Simulation summary

hexagonal YNiSi in P63/mmc by HSE06 -> density of states within about 0.2 eV of the Fermi energy 0.569 states/eV per atom
LuMoN3 in Ama2 by PET-MAD-S 1.6 (machine-learned potential) -> bulk elastic modulus 133 GPa
tetragonal ZrPtO4 in I41md by HSEsol -> calculated minimum direct band gap 2.810 eV, orientationally averaged effective hole mass (harmonic average) 1.467 m0, G_H 89.04 GPa, Hill Young's modulus E_H 239.4 GPa, c11 487.0 GPa, c12 27.00 GPa
orthorhombic MgZr3Au2NiAl2 in Amm2 by PBEsol (remark: without LO-TO splitting) -> ω_max(Γ) 347 1/cm
rhombohedral Ge3Si5 in R3m, uniaxial strain ∥ [0001]: +1.6% by PBEsol -> strain-induced change in total energy 2.718 meV atom⁻¹, longitudinal stress in uniaxial tension (+) or compression (−) 2.590 GPa
cubic ScPt in Pm-3m, at the lattice parameters of ScNi by PBEsol -> density of states within about 0.2 eV of the Fermi energy 0.605 states/eV per atom, Fermi-surface average of v_F 7.301 10⁵ m/s
hexagonal HgInSe in P-6m2 by MACE-MPA-0 (machine-learned potential) (remark: without LO-TO splitting) -> ω_max(Γ) 204 1/cm
tetragonal MgZnGa6 in P4/mmm by vdW-DF3-opt1 -> density of states within about 0.2 eV of the Fermi energy 0.360 states/eV per atom
monoclinic La2ScSbTe6 in Cm by rVV10 (remark: without LO-TO splitting) -> ω_max(Γ) 200 1/cm
Heusler TiFe2Sn in Fm-3m, applied [001]–[110] shear of +5.4% by LDA -> density of states within about 0.2 eV of the Fermi energy 0.232 states/eV per atom, Fermi-surface average of v_F 1.611 10⁵ m/s, strain-induced change in total energy 14.17 meV atom⁻¹, τ 6.521 GPa
InAl2S3 in C2/m by r2SCAN+D3(BJ) -> mass per unit volume 3.105 g/cc, mean nearest-neighbor separation 2.329 Å, a 16.90 Å, b-axis length 3.624 Å, lattice constant c 9.493 Å, β (conventional cell) 102.9 degrees
trigonal PdIr2Si2 in P-3m1 by vdW-DF-cx -> ΔH_f -0.52 eV per atom